When In-site W with added H close to the a-HfO2/a-In3GaZn2O8 interface (6.6 Å into the amorphous In3GaZn2O8 from interface 1) is calculated with HISS (remark: one site in one model; the glass itself may hold the carrier; the same calculation in HSE06 missed its lab check), the +4/+3 CTL referenced to the VBM of amorphous In3GaZn2O8 is 2.62 eV. When a-Al2O3/a-In3GaZn2O8 interface with a nearby oxygen vacancy (0.4 Å into the amorphous In3GaZn2O8 from interface 1) is calculated with TASK (remark: one site in one model; the glass itself may hold the carrier; a lower structure may be missing; the same calculation in HSE06 missed its lab check), the +2/0 CTL referenced to the VBM of amorphous In3GaZn2O8 is 2.05 eV.